Calculated properties

When Si on Hf's site next to Sn on Hf's site in monoclinic HfO2 in P21/c (charge +1, spin 1/2, about C1 symmetry, nucleus: Si with 4 O at 1.64 to 1.67 Å, part of the defect, 2.84 Å from the atom with the most spin) is calculated with HSE06 hybrid DFT, the net spin on the atom (in its Voronoi cell) is -0.006 electrons, the net s spin on the atom (in its PAW sphere) is -0.002 electrons and the net p spin on the atom (in its PAW sphere) is -0.004 electrons.
We ran r2SCAN meta-GGA on the Ti-Ga pair (Ti_Mg–Ga_Mg) in B1 MgO (most stable geometry for each charge state) (remark: the supercell may bias an open shell's anisotropy; not checked against measurements) and found that its lowest principal value of the elastic dipole (positive if it expands the crystal) (charge -1, Fermi level at the valence band top) is 10.6 eV, its middle principal value of the elastic dipole (positive if it expands the crystal) (charge -1, Fermi level at the valence band top) is 17.5 eV and its highest principal value of the elastic dipole (positive if it expands the crystal) (charge -1, Fermi level at the valence band top) is 20.6 eV.
When the vacancy-Si pair (V_B–Si_B) in hexagonal BN (at the measured lattice, charge -3, spin 1/2, about C1 symmetry, nucleus: B with 4 N at 1.54 to 1.57 Å, 2.94 Å from the atom with the most spin) is calculated with PBEsol on HSE06 geometries, the isotropic ¹¹B hyperfine coupling a is 24.9 MHz, the axial ¹¹B hyperfine coupling b (A∥ = a + 2b) is 3.08 MHz, the quadrupole coupling eQVzz/h of ¹¹B is 0.28 MHz and the net spin on the atom (in its Voronoi cell) is 0.025 electrons.
We ran RPBE//rev-vdW-DF2 on (CH₃)₂NNH₂* → CH₃N(CH₂)NH₂* + H* on Ru(0001) already carrying 2.9 × 10¹⁴ CH₂CHCH₂/cm² (in-plane cell area 1.02 nm²) (remark: the reactant is unbound in this method, so this means little) and found that its activation barrier from the adsorbed reactant is 0.96 eV.
We ran harmonic transition-state theory on RPBE//rev-vdW-DF2 on the reaction Nb(CH3)3Cl2* → Nb(CH3)2Cl2* + CH3* on Si-terminated NbSi2(10-12) precovered with 5.2 I per nm² (1.53 nm² cell) (remark: the layer rearranges into a higher form than its reference, and a lower one may exist; may be too fast, as any rise to the separated fragments isn't counted; the reactant is unbound in this method, so this means little) and found that its log10 of the forward rate constant in s⁻¹ (200 °C) is -35.8, its log10 of the forward rate constant in s⁻¹ (300 °C) is -28.1 and its log10 of the forward rate constant in s⁻¹ (400 °C) is -22.8.
When the aqueous cleavage of the Si-N bond of Si(OH)3-NHSi(OH)3 (a cluster model of silicon nitride) by H3PO4 (3 further explicit waters, etchant at 1 mol/L, associative path) is calculated with r2SCAN-D4/SMD//B3LYP-D4 (remark: this method missed its lab check), the Gibbs energy of the first intermediate relative to the separated reactants (adduct, 25 °C) is 4.5 kJ/mol, the Gibbs energy of the second intermediate relative to the separated reactants (adduct, 25 °C) is 6.1 kJ/mol and the Gibbs energy of the third transition state relative to the separated reactants (Si-N breaks and H transfer, 25 °C) is 14.4 kJ/mol.
When an O atom (of a hydroxyl; neighbours Ga at 1.93 Å (which has 4 O), In at 2.33 Å (6 O), In at 2.60 Å (6 O); H at 0.973 Å; 0.97 Å from the defect) at interstitial H (charge +1; as a hydroxyl; nearest metals Ga at 2.4 Å, Zn at 2.7 Å, In at 2.7 Å, Ga at 2.8 Å and In at 3.2 Å) in amorphous In-Ga-Zn oxide (In:Ga:Zn = 3:2:1) (1 eV broadening, energy scale calibrated to ZnO's measured peak) is calculated with LAK with a full core hole on r2SCAN geometries (remark: not checked against measurements; a learned potential made the glass), the peak cross-section of the O K-edge absorption (1st of 4 peaks) is 1.49 Mb, the peak cross-section of the O K-edge absorption (2nd of 4 peaks) is 1.13 Mb, the peak cross-section of the O K-edge absorption (3rd of 4 peaks) is 0.34 Mb and the peak cross-section of the O K-edge absorption (4th of 4 peaks) is 0.37 Mb.
When an O atom (bonded to 1 Si at 1.57 Å and 1 La at 2.19 Å with an angle of 148°; bonded to the added La; 3.7 Å into the amorphous SiO2 from the electrode's outer plane) at La on Si's site (2.8 Å into the amorphous SiO2 from the electrode's outer plane) in a stack of a-SiO₂ between two Ru(0001) contacts (1.1 extra O/nm²) is calculated with LAK ΔSCF on r2SCAN geometries (remark: atoms' shifts narrowly missed their lab check; one small model of the interface; the shift's zero is unsure by a few tenths of an eV), the core-level O 1s binding-energy shift (relative to the mean line 3 to 5.5 Å from the metal in the amorphous SiO2 without the defect) is -2.10 eV.
We ran r2SCAN meta-GGA on an O atom (bonded to 1 In and 3 Zn; 2.40 Å from the defect) at an O vacancy with one H 2.4 Å away (charge -1; as H on metal; the missing O was bonded to 1 In and 2 Zn; the metals nearest to the vacant site are Zn at 1.5 Å, Zn at 1.6 Å, In at 2.4 Å, Zn at 2.8 Å and Zn at 2.9 Å) in amorphous 5:1:6 indium-gallium-zinc oxide (remark: such values missed their lab check; a learned potential made the glass; it may ionize in a larger cell; metals trap two of the electrons, and in HSE06 such forms are almost never as stable as charge +1) and found that its quadrupole coupling C_Q of ¹⁷O is -1.92 MHz and its field-gradient asymmetry η is 0.66.
We ran r2SCAN meta-GGA on hexagonal CSi in P6₃mc, No. 186 (6H polytype, pure shear stress on the (10-10) plane in the [-12-10] direction) and found that its shortest Si-C distance (among the unstrained crystal's neighbours, at the highest stress) is 1.81 Å and its longest Si-C distance (among the unstrained crystal's neighbours, at the highest stress) is 1.99 Å.
When an O atom (bonded to 1 In and 3 Zn; 2.72 Å from the defect) at an O vacancy holding one H (charge -1; as H on metal; the missing O was bonded to 2 In and 2 Zn; nearest metals Zn at 1.8 Å, Zn at 2.0 Å, In at 2.3 Å, In at 2.7 Å and Zn at 3.4 Å) in amorphous In-Zn oxide (In:Zn = 1:5) is calculated with r2SCAN meta-GGA (remark: not checked against measurements; a learned potential made the glass; it may ionize in a larger cell; metals trap two of the electrons, and in HSE06 such forms are almost never as stable as charge +1; without the cell's charged background, about 0.2 eV higher per unit of positive charge; with the core hole its sign may differ), the initial-state O 1s binding-energy shift (relative to its element's mean in the defect-free film) is 0.35 eV and the initial-state O 1s binding-energy shift (relative to the same atom without the defect) is 0.03 eV.
We ran HSE06 hybrid DFT on a regular C-C bond with added S in interface model 4 of SiO₂ on the polar faces of 4H-SiC (1.1 Å deep in 4H-SiC, interface 1, Si-face (0001) 4H-SiC/SiO₂) (remark: one site in one model; the defect moves or rebonds away from this site) and found that its net spin moment (charge state 0) is 0.00 μB, its length of the S atom's shortest bond, to H (charge state 0) is 1.330 Å and its intrinsic atomic orbital (IAO) charge of the S atom (charge state 0) is 0.02 e.